Simulation summary

- amorphous SiO2, one Kr atom, at one cell's lowest site, centred 3.26 Å from the nearest atom of the undisturbed glass, closest contact Kr to O 3.30 Å: r2SCAN on r2SCAN+rVV10 geometries (remark: not checked against measurements; a learned potential made the glass) incorporation energy E_inc (free-gas reference, negative means bound) -0.07 eV
- amorphous InGaZnO4, Zn atom (bonded to 4 O; 2.98 Å from the defect) at interstitial H (charge +1; as a hydroxyl; nearest metals Ga at 2.4 Å, Zn at 2.5 Å, Zn at 2.7 Å, Zn at 2.8 Å and Ga at 3.0 Å): DFT-r2SCAN (remark: such values missed their lab check; a learned potential made the glass) QCC C_Q for Zn-67 -14.4 MHz, EFG asymmetry parameter η 0.66
- NH2/NH-terminated amorphous Si3N4 (4.3 NH2/nm², 4.3 NH/nm²), reaction N-H* + HfCl4 → N-HfCl3* + HCl at a full inhibitor layer of butylamine (bound by BuNH2 → C4H11N*; 1.7 per nm²), less one molecule per cell,, in-plane cell area 1.16 nm²: HSE06-D3(BJ)//r2SCAN+rVV10 (remark: not checked against measurements; from a constrained structure, not a true saddle; its edge-sharing tetrahedra may be unusually reactive; one patch of a glass that a learned potential made; the products lie above the transition state; the slab has a lower form) transition-state energy referenced to the reactants at infinite separation -1.86 eV, E_TS(inhibited) − E_TS(uninhibited), each at its best site -0.36 eV
- O vacancy in a sandwich of monoclinic HfO2(010) between Mo(110) electrodes, distance to the outermost electrode plane 4.4 Å, interface 1, in HfO2 (monoclinic), coordination 3 Hf, sheet density 9.4×10¹³ cm⁻²: DFT-HSE06 (remark: one site in one model; includes a wider rearrangement of the stack; not checked against measurements) formation energy at the metal gate Fermi level, chemical potential from O2 molecules 6.22 eV, O scavenging energy with the electrode interior taking up this site's O interstitially (negative = energy gain) 5.73 eV, energy change on moving this site's O atom to the closer interface (negative if energetically favorable) 1.80 eV
- MoO(OH)I2* dissociation into MoOI2* and OH* on Mo(321): rev-vdW-DF2 (remark: this method missed its lab check; a bond is so stretched that an adsorbate may be little more than its pieces; the barrier may be far too high, as the path may not begin at the reactant's lowest pose) intrinsic activation energy of the surface step, from the adsorbed reactant 0.42 eV
- bare Ir(111), C atom (in C6H18N3Si; bonded to 3 H and N; C-N 1.45 Å) of reacted SiH(NMe2)3 (split into C6H18N3Si (on Ir) and H (on Ir)), coverage 0.98 per nm²: r2SCAN ΔSCF on r2SCAN+rVV10 geometries (remark: not checked against measurements; other products may be lower) initial-state part of the C 1s shift (relative to C bonded to 3 H and N in gaseous SiH(NMe2)3, after adding the adsorbate-free surface's work function) 1.72 eV
- Ta3N5 (Cmcm), interstitial Si, with the pure elements as reservoirs: rev-vdW-DF2 with HSE06 band edges (remark: a lower state may be missing; not checked against measurements) midgap formation energy -1.00 eV, energetically most favorable charge state, Fermi level halfway between VBM and CBM 4 e
- OH-terminated amorphous HfO2 (6.7 OH nm⁻²), (cyclopentadienyl)tris(dimethylamido)hafnium adsorbed on a full inhibitor layer of 3-hexyne (bound by hexyne + H* → C6H11*; 2.5 per nm²), less one molecule per cell,, in-plane cell area 1.19 nm²: transition-state theory on HSE06-D3(BJ)//r2SCAN+rVV10 (remark: not checked against measurements; one patch of a glass that a learned potential made; with estimated vibrations) Arrhenius activation energy of molecular desorption at 250 °C 1.12 eV, log10 of the first-order rate constant for molecular desorption in s⁻¹ at 150 °C 5.8, log10 of the first-order rate constant for molecular desorption in s⁻¹ at 250 °C 8.3, log10 of the first-order rate constant for molecular desorption in s⁻¹ at 350 °C 10.0
- GeH4 adsorbate on TiN(111) with a mixed O/O-H termination (2:1) that completely fills the next-layer N sites, molecular adsorption, coverage 1.08 nm⁻²: r2SCAN+rVV10 (remark: not checked against measurements; an idealized termination) binding energy to the surface (negative if bound) -0.29 eV
- diamond (carbon), substitutional niobium impurity, charge state +1, Nb relaxed off-center: DFT-PBEsol (remark: from a small supercell, whose images affect the defect strongly) d(Nb–C) for the 3 closest C neighboring Nb or its starting site 1.83 Å, spring constant for stretching between niobium and each of the 3 closest carbon atoms adjacent to it or to its initial position 36.6 eV/Å², Nb–C distance (4th nearest C among the neighbors of Nb and of its original site) 2.12 Å, Nb–C stretching force constant for the 4th nearest C among the neighbors of Nb and of its initial site 13.3 eV/Å²
- O(2×2)/Ru(0001) surface with hcp-site O at 1/4 ML coverage, C atom (in CH3In; bonded to 3 H and In) of reacted InMe3 (split into CH3In (on Ru) and 2 × CH3 (on Ru)), at a coverage of 0.99/nm²: PBEsol ΔSCF on r2SCAN+rVV10 geometries (remark: its lab check passed, but had no case like this; other products may be lower) C 1s core-level binding energy (CLBE, Fermi-level reference, aligned to one measured peak) 283.86 eV
- gallium nitride, palladium on the gallium site, net spin moment: 2 μB for charge +1, 3 μB for charge 0: HSE06 + one-dimensional multiphonon theory (remark: from an extrapolated curve; such values missed their lab check badly, and real capture can be far faster) direct multiphonon-emission cross section for valence-band hole capture at 300 K, q = 0 1.7e-16 cm², direct multiphonon-emission cross section for valence-band hole capture at 150 K, q = 0 2.5e-16 cm², direct multiphonon-emission cross section for valence-band hole capture at 450 K, q = 0 1.4e-16 cm², nonradiative hole capture coefficient at 300 K, direct multiphonon emission, for a centre initially in charge state 0 1.8e-09 cm³/s, apparent activation energy E_σ for hole capture at charge 0, from the cross-section near 300 K -0.01 eV